compound & symmetry & functional & result \\
\hline
Ba$_{2}$Ag$_{6}$ZnGa & No. 166 & r²SCAN & nearest-neighbour bond length d(Ag–Ga) 2.55 angstrom; nearest-neighbour bond length d(Ag–Zn) 2.62 angstrom; nearest-neighbour bond length d(Ba–Ag) 3.49 angstrom \\
NH$_{4}$PbCl$_{3}$ & No. 146 & r²SCAN & electric field gradient V$_{zz}$ at Cl 7.60 ×10²¹ V/m²; Cl-site field-gradient asymmetry parameter 0.55; magnitude of the Cl quadrupole coupling constant 15.0 MHz; maximum chlorine nuclear quadrupole resonance (NQR) frequency 7.87 MHz \\